Simulation summary

Al (fcc) sigma-9 (221)[1-10] symmetric tilt boundary containing Hg, substituting on the most open Al site, one solute atom per 0.96 nm²
functional: r2SCAN
remark: this method missed its lab check
energy of the segregated solute minus that of the solute on a substitutional site in bulk Al: -0.42 eV

CuAl$_{2}$ (space group I4/mcm, tetragonal), sulfur trapped by the aluminum vacancy, S next to 4 Al and 2 Cu, including the vacancy's formation, S taken from S2 gas, removed Al referred to the pure element
functional: RPBE on rescaled r2SCAN geometries
remark: not checked against measurements
solution energy without ZPE correction: 0.06 eV
impurity solution energy after r2SCAN zero-point correction: 0.08 eV

Mo (space group Im-3m, cubic), freestanding (111) thin film (t = 0.73 nm), 8 atomic layers, 300 K, current along [1-21]
functional: PBEsol + non-self-consistent spin-orbit coupling on rescaled r2SCAN geometries
remark: not checked against measurements
conductance per unit width in the ballistic limit: 6.98 G₀/nm
G$_{ballistic}$/A: 0.748 ×10¹⁵ S/m²
ballistic conductance per unit area relative to bulk: 0.591
electrical conductivity normalized to the bulk value for the same constant relaxation time: 0.232

clean copper (111) surface, reaction SiH2Cl2 → SiH2Cl* + Cl* (dissociative adsorption), 0.88 nm² cell
functional: r2SCAN+rVV10
transition-state interatomic distance of the Si–Cl bond broken in the reaction: 2.74 Å
lower bound on the imaginary mode frequency at the first-order saddle point: 211 1/cm

O interstitial near the amorphous SiO$_{2}$/amorphous InGaZnO$_{4}$ interface, 1.1 Å into the amorphous InGaZnO4 from interface 2, bonded to 3 In at charge +2, bonded to 1 Ga + 2 Zn at charge -2
functional: r2SCAN
remark: one site in one model; a metastable level in HSE06; the glass itself may hold the carrier; the defect moves or rebonds away from this site; the same calculation in HSE06 missed its lab check
ε(0/-1) − E$_{VBM}$, a-InGaZnO$_{4}$: 1.07 eV

hydrogenated amorphous silicon carbide (SiC:H) with 42% H (modelled as Si40C44H60), one NH3 molecule
functional: rev-vdW-DF2 on r2SCAN+rVV10 geometries
remark: not checked against measurements; the glass is a bond-switching model
solution energy at the most stable site (relative to the free gas, negative if bound, median of 5 cells): -0.22 eV

O interstitial near the amorphous Al$_{2}$O$_{3}$/amorphous InGaZn$_{4}$O$_{7}$ interface, 0.6 Å into the amorphous InGaZn4O7 from interface 2, bonded to 1 In + 1 O + 1 Zn at charge 0, bonded to 1 Al + 2 In + 1 Zn at charge -2, Fermi level at the VBM of amorphous InGaZn4O7, against O2 molecules
functional: r2SCAN
remark: one site in one model; not converged with the cell's size; not checked against measurements
ΔE$_{f}$, charge state -1: 1.23 eV
ΔE$_{f}$, charge state -2: 1.83 eV

α-cristobalite SiO$_{2}$(101) with 4.9 Q³ silanols/nm², Br atom (in Br3Hf; bonded to Hf; accepting an H bond from O; one of 3 alike) of the adsorbed product of the step O-H* + HfBr4 → O-HfBr3* + HBr, coverage 0.61 per nm²
functional: r2SCAN+rVV10
remark: the product may have lower forms
bond distance R(Br–Hf): 2.54 Å
acceptor···H separation in the H bond accepted from O–H: 2.40 Å
height relative to the topmost heavy atom of the surface before adsorption: 1.5 Å